Calculations on a 2D form of CdI2-type SnSe₂ (3 layers thick) with optB88-vdW yield a calculated minimum direct band gap of 0.839 eV. When bulk SnSe2 (CdI2 type, P-3m1) is measured, the smallest direct gap is 1.97 eV (single crystal, 77 K, allowed direct transitions, optical absorption edge).
Calculations on a Te-on-P substitution (Te_P) (site 1 of 2) in Al₃AsP₂ in #156 (substituted fraction x = 1/18) with SCAN (remark: doubtful) yield a total spin moment per cell of 0.249 μB and a maximum spin magnetic moment on a single atom of 0.005 μB.
With GGA-PBEsol, we obtain for the (010) Pt₂GeSi surface in #26 (d_slab = 18.1 Å) an avg. NN distance r_NN of 2.422 Å, a z_max − z_min of the slab's atomic positions of 16.64 Å and a shortest interatomic contact of 2.338 Å.
With GGA-PBEsol, we obtain for the (101̄0) InAlN₂ surface in #166 (d_slab = 5.4 Å) (remark: doubtful: it includes the strain energy of another functional's geometry) an E_surf of 1.9 J/m².
With GGA-PBE, we obtain for the (001) surface of ReTe2 in Pa-3 (9.8 Å film) an avg. NN distance r_NN of 2.639 Å, a z_max − z_min of the slab's atomic positions of 8.221 Å and a shortest interatomic contact of 2.579 Å.
Calculations on a N-on-O substitution (N_O) (next to 1 Ge and 2 Si) in GeSiO₄ in #65 (6.25% N doping, +2% biaxial strain in the (001) plane ({001} in the parent tetragonal cell)) with GGA-PBEsol yield a cell parameter a of 6.183 Å, a lattice parameter b of 6.252 Å, a unit cell dimension c of 2.784 Å, an avg. dopant–NN distance (3 neighbors) of 1.879 Å and a relative change in volume per atom of 0.521 %.
With GGA-PBEsol, we obtain for a thin film exposing the (100) face of Cu₃Si (approx. thickness 7 Å, Ag instead of the outermost Cu) an avg. NN distance r_NN of 2.482 Å, a thickness between the outermost atoms of 6.454 Å and a separation between a replacement atom and the closest atom in the rest of the thin film of 2.467 Å.
Calculations on the (010) surface of LaSbO4 in Pbcn (6.5 Å film) with GGA-PBEsol yield an E_surf of 1.0 J/m².
With optB88-vdW, we obtain for rocksalt ZrN a N(E) within ~0.2 eV of E_F of 0.333 states/eV per atom and an avg. Fermi velocity v_F of 10.25 10⁵ m/s.
Calculations on CuPt-ordered GaInAs₂ with r²SCAN (remark: doubtful: the gap is so narrow that the bands may be crossed or inverted) yield a calculated bandgap of 0.1 eV. Experiment gives Ga0.5In0.5As (alloy, F-43m) a band gap of 0.81 eV.
Calculations on the (001) α-Al surface (d_slab = 16.1 Å) with LDA yield an E_surf of 1.1 J/m². Experiment gives Al (Fm-3m) a mean surface energy of 1.08 J/m² (solid at melting point).
Calculations on a sheet of GaS in R3m (2 layers) with PBE0@PBE yield an EA of 3.3 eV.
With PBEsol+D3(BJ), we obtain for a sheet of CdCl2 in R-3m (3 layers) an ionization potential of 7.8 eV.
Calculations on a thin film exposing the (110) face of Cu (approx. thickness 10 Å, Ni instead of the outermost Cu) with LDA yield a total magnetic moment per atom of 0.1 μ_B/atom.
Calculations on TaNbTe₈ in #89 with SevenNet-0 (machine-learned potential) yield a cell volume per atom of 31 Å3/atom.
Calculations on the neutral Ti vacancy (V_Ti) (next to 1 C and 5 N) in Ti₄CN₃ in #65 (cell size N_atoms = 32) with r²SCAN yield a N(E) within ~0.4 eV of E_F of 0.299 states/eV per atom.
Calculations on Bi substituting for Hf in monoclinic HfO2 in P21/c (1 in 8) with PET-OMat-S (machine-learned potential) yield a substitution energy E_sub of 8.4 eV.
With PET-MAD-S 1.6 (machine-learned potential), we obtain for B2 MgAg in #221 a polycrystalline shear modulus in the Voigt-Reuss-Hill approximation of 28.71 GPa, a VRH-averaged elastic modulus E of 75.11 GPa, an elastic stiffness c11 of 80.17 GPa, an elastic stiffness c12 of 57.74 GPa, an elastic stiffness c44 of 52.79 GPa and a Hill-averaged Poisson ratio of 0.308. Experimentally, MgAg (Pm-3m) has a C11 of 84 GPa (B2, single crystal, 298 K), a C12 of 56 GPa (B2, single crystal, 298 K) and a C44 of 48 GPa (B2, single crystal, 298 K).
With AM05, we obtain for the (010) Hf₃C₂N surface in #71 (d_slab = 9.1 Å) a workfunction of 3.0 eV.
With SevenNet-0 (machine-learned potential), we obtain for a neutral Na vacancy (site 2 of 4) in Na6AuCuO4 in Cmmm (48-atom cell, from the pure elements) a formation enthalpy of 2.1 eV.
With MS2, we obtain for CsKTaCl₆ in #119 a mixing energy relative to Cs₂TaCl₆ and K₂TaCl₆ in the Fm3̄m structure of 6.341 meV per atom.
With AM05, we obtain for a neutral S-on-Mo antisite in a sheet of MoS2 (36-atom cell) an EA of 4.9 eV.
With optB88-vdW, we obtain for a Cl-on-S substitution (Cl_S) in Hf₂SSeTe₂ in #156 (substituted fraction x = 1/4) (remark: doubtful: it includes the strain energy of another functional's geometry) a substitution energy E_sub of -0.1 eV.
Calculations on SrCaTi₂O₆ in #63 with PBE+U yield a calculated largest eigenvalue gap in the neighborhood of the Fermi level of 2.430 eV and a calculated HOMO-LUMO energy gap ΔE_HL of 2.430 eV.